Simulation summary

crystal & space group & system & functional & remark & result \\
\hline
Sr2ZnGe2O7 melilite(100) surface & - & top layer O, then Sr & r2SCAN meta-GGA & - & position of filled surface states above the valence band edge 0.79 eV; mean tensile surface stress (τ11 + τ22)/2 0.9 N/m \\
orthorhombic Rb2PtS2(010) surface & #71 & top layer S, then Rb2Pt & r²SCAN+rVV10 & - & position of filled surface states above the valence band edge 0.70 eV; mean tensile surface stress (τ11 + τ22)/2 -0.3 N/m \\
orthorhombic RbMgPO4(001) surface & #62 & top layer O, then Rb & r2SCAN meta-GGA & - & position of filled surface states above the valence band edge 0.27 eV; mean tensile surface stress (τ11 + τ22)/2 0.9 N/m \\
cubic Sn6SiO8(110) surface & #216 & top layer 2 Sn, then O & r2SCAN meta-GGA & - & position of filled surface states above the valence band edge 0.17 eV; mean tensile surface stress (τ11 + τ22)/2 -0.9 N/m \\
Ba3ZnTa2O9 & P-3m1 & (10-11) surface, ending in half a plane of ZnO2 over BaO & r2SCAN meta-GGA & - & position of filled surface states above the valence band edge 0.43 eV; energy separation of unfilled surface states below the conduction-band bottom 0.45 eV; mean tensile surface stress (τ11 + τ22)/2 -0.5 N/m \\
monoclinic InCrO4F(001) surface & #12 & top layer F, then InO2 & r2SCAN meta-GGA & - & position of filled surface states above the valence band edge 0.14 eV; mean tensile surface stress (τ11 + τ22)/2 0.1 N/m \\
monoclinic MnVF5(001) surface & #15 & top layer a half-occupied layer of MnF, then F & r²SCAN+U & - & position of filled surface states above the valence band edge 0.18 eV; mean tensile surface stress (τ11 + τ22)/2 -0.1 N/m \\
monoclinic Sr2InTaO6(010) surface & #14 & top layer O, then O and SrO & r2SCAN meta-GGA & - & position of filled surface states above the valence band edge 0.94 eV; energy separation of unfilled surface states below the conduction-band bottom 0.82 eV; mean tensile surface stress (τ11 + τ22)/2 0.7 N/m \\
hexagonal Ba5Mn3O12F(10-11) surface & #176 & top layer a half-occupied layer of O, then Ba, a half-occupied layer of O and O & r²SCAN+U & - & position of filled surface states above the valence band edge 0.24 eV; mean tensile surface stress (τ11 + τ22)/2 0.2 N/m \\
orthorhombic Mg2OSe(010) surface & #59 & top layer Mg2OSe, then Mg2OSe & r2SCAN meta-GGA & - & position of filled surface states above the valence band edge 0.67 eV; energy separation of unfilled surface states below the conduction-band bottom 1.05 eV; mean tensile surface stress (τ11 + τ22)/2 2.0 N/m \\
monoclinic HfTeO5(001) surface & #15 & top layer a half-occupied layer of Te, then O & r2SCAN meta-GGA & - & position of filled surface states above the valence band edge 0.95 eV; mean tensile surface stress (τ11 + τ22)/2 -0.9 N/m \\
monoclinic SmMoO4F(010) surface & #14 & top layer O, then O & r2SCAN meta-GGA & 4f levels left out & position of filled surface states above the valence band edge 0.20 eV; mean tensile surface stress (τ11 + τ22)/2 0.6 N/m \\
monoclinic K4P2S6·4H2O(001) surface & #14 & top layer 2 H, then SO and S & r2SCAN meta-GGA & - & position of filled surface states above the valence band edge 0.11 eV; mean tensile surface stress (τ11 + τ22)/2 0.2 N/m \\
monoclinic AgNi(CO3)2(11-1) surface & #15 & top layer 2 O, then C & r²SCAN+U & - & position of filled surface states above the valence band edge 0.10 eV; mean tensile surface stress (τ11 + τ22)/2 1.1 N/m \\
monoclinic SrGa4O7(110) surface & #15 & top layer GaO, then O & r2SCAN meta-GGA & - & position of filled surface states above the valence band edge 0.73 eV; mean tensile surface stress (τ11 + τ22)/2 0.2 N/m \\
hexagonal K2GeF6(11-20) surface & #186 & top layer 2 F, then K2GeF2 & r2SCAN meta-GGA & - & position of filled surface states above the valence band edge 0.43 eV; mean tensile surface stress (τ11 + τ22)/2 0.0 N/m \\